Computed values

HfTiV4H8 (I-4) / LAK (remark: doubtful: it includes the strain energy of another functional's geometry) / formation energy per atom: -0.30 eV atom⁻¹
PdAuSn8 (C222, orthorhombic) / DFT-PBE / formation energy per atom: -0.15 eV atom⁻¹